Cs2RbFeO3 [P213, No. 198] by PBE+U → average volume per atom 27.6 A^3/atom